Simulation summary

1. monoclinic Hf₂N₃Ti (C2/c, monoclinic): PET-OMAD-S (machine-learned potential) energy per atom referenced to the Immm atomic arrangement -0.453 meV per atom
2. WNi (P4/mmm), +1.6% biaxial strain in the (001) plane: DFT-r2SCAN mean density of states in a window of roughly ±0.2 eV centred on EF 0.819 states/eV per atom, Fermi-surface average of vF 4.249 10⁵ m/s, average in-plane stress (tensile positive) 6.517 GPa
3. rhombohedral Cu₂MoSnTe₆ (R3, rhombohedral): DFT-r2SCAN mean density of states in a window of roughly ±0.2 eV centred on EF 0.529 states/eV per atom
4. rhombohedral CPbSeSi (R3m, rhombohedral), at 2 GPa: DFT-HSE06 computed band gap Eg 1.28 eV
5. monoclinic CoIrSi₂ (P2₁, monoclinic), -1.2% uniaxial strain along [001]: DFT-PBE strain energy 0.921 meV per atom, uniaxial stress (+ tensile, − compressive) -2.000 GPa
6. monoclinic ordered In₀.₆₂₅Ga₀.₃₇₅Te₀.₃₇₅Se₀.₆₂₅ (Cm, monoclinic), -2% uniaxial strain along [010]: PBE+D3(BJ) (remark: doubtful: the gap is so narrow that the bands may be inverted) hole eff. mass (directional harmonic avg.) 0.108 m_0
7. trigonal Cd₂In₂O₅ (P-3m1, trigonal): DFT (LDA) computed lowest direct bandgap 0.499 eV
8. orthorhombic AsAuK₂ (Cmcm, orthorhombic): GLLB-SC electron effective mass m* 0.37 m_0
9. monoclinic Mg₄O₆SnZn (P2/m, monoclinic), at 4 GPa: DFT-PBEsol a-axis lattice constant 5.297 Å, cell parameter along the b axis 3.030 Å, lattice constant c 7.703 Å, ρ 5.069 g/cc, mean NN distance 2.107 Å, min. O–1NN distance 2.027 Å
10. tetragonal ordered Sn₀.₁Si₀.₄Ge₀.₅ (I-4, tetragonal): DFT (LDA) (remark: doubtful: it includes the strain energy of another functional's geometry) formation energy from the elements 0.03 eV/atom
11. Fe5Co3 (Im-3m), -0.8% biaxial strain in the (001) plane: EAM (force field) strain energy 0.683 meV per atom, average in-plane stress (tensile positive) -1.183 GPa
12. Ba2TiSnO6 (P4/mmm), +1% biaxial strain in the (001) plane, other dimensions held: DFT-HSE06 computed lowest direct bandgap 3.381 eV
13. trigonal Cd₂HgTe₆Zn₃ (P3m1, trigonal), P3m1 order with 10% unlike pairs: PBE+D3(BJ) (remark: doubtful: it includes the strain energy of another functional's geometry) formation energy from the elements -0.29 eV/atom
14. CdZn2O3 (R3), at 5 GPa: DFT-PBEsol atomic volume 12.7 Å^3/atom
15. orthorhombic NbW (Cmmm, orthorhombic): DFT-PBEsol lowest q = 0 optical phonon frequency ν_opt (minus sign if imaginary) 168.4 1/cm
16. cubic TiS2 (Fd-3m): PBE+D3(BJ) bulk modulus K 56 GPa; vs experiment: TiS2 (P-3m1): bulk modulus = 45.9 GPa